According to r2SCAN, RhEuSi3 in I4mm has a ρ of 6.46 g/cm3, an energy above the lowest-energy combination of other phases of -31 meV per atom, a cohesive energy of 5.07 eV per atom and a density of states at the Fermi level of 0.44 per eV per atom. At the PBE level, Ir5FeMn3Sc in I41md shows a ρ of 14.44 g/cm3, an energy above the lowest-energy combination of other phases of 89 meV per atom, a cohesive energy of 6.07 eV per atom and a density of states at the Fermi level of 0.69 per eV per atom. According to r2SCAN+U, WVO2Cl4 in C2/c has a ρ of 3.69 g/cm3. At the r2SCAN level, NiCoO2 in P4/mmm shows a ρ of 6.71 g/cm3, an energy above the lowest-energy combination of other phases of 74 meV per atom and a cohesive energy of 4.88 eV per atom. According to r2SCAN+rVV10, VGaO4 in I41md has a ρ of 5.24 g/cm3, an energy above the lowest-energy combination of other phases of 85 meV per atom and a cohesive energy of 5.52 eV per atom. According to r2SCAN, Rb2Sr2PbTe in P4mm has a ρ of 3.89 g/cm3, an energy above the lowest-energy combination of other phases of 88 meV per atom and a cohesive energy of 2.57 eV per atom. According to r2SCAN+rVV10, BaPtSc2S6 in P-1 has a ρ of 4.02 g/cm3, an energy above the lowest-energy combination of other phases of 77 meV per atom and a cohesive energy of 5.22 eV per atom. According to r2SCAN, Cr2Ti in P6/mmm has a ρ of 5.39 g/cm3, an energy above the lowest-energy combination of other phases of 303 meV per atom, a cohesive energy of 3.58 eV per atom and a density of states at the Fermi level of 1.11 per eV per atom. At the r2SCAN level, Ir2LaGe2 in P4/nmm shows a ρ of 11.87 g/cm3, an energy above the lowest-energy combination of other phases of -66 meV per atom, a cohesive energy of 6.06 eV per atom and a density of states at the Fermi level of 0.52 per eV per atom. According to r2SCAN, Ag3Nd2Rb3O6 in R-3 has a ρ of 5.32 g/cm3 and an energy above the lowest-energy combination of other phases of 72 meV per atom. According to r2SCAN+rVV10, Ta2CSe2 in P-3m1 has a ρ of 10.22 g/cm3, an energy above the lowest-energy combination of other phases of -68 meV per atom, a cohesive energy of 6.88 eV per atom and a density of states at the Fermi level of 0.16 per eV per atom. At the r2SCAN+D4 level, LiTeOF5 in C2/m shows a ρ of 4.19 g/cm3 and an energy above the lowest-energy combination of other phases of 36 meV per atom. According to r2SCAN+U, V2CrGaO6 in R3 has a ρ of 5.33 g/cm3 and an energy above the lowest-energy combination of other phases of 21 meV per atom. According to r2SCAN+U, FeF3 in Imma has a ρ of 3.49 g/cm3. As measured, FeF3 (hexagonal) has a density of 3.52 g/cm³. At the r2SCAN+rVV10 level, BaZn(BF4)F3 in P21/m shows a ρ of 4.58 g/cm3, an energy above the lowest-energy combination of other phases of 39 meV per atom and a cohesive energy of 4.98 eV per atom. At the rev-vdW-DF2 level, BrCl3O in P21 shows a ρ of 2.60 g/cm3 and an energy above the lowest-energy combination of other phases of 161 meV per atom.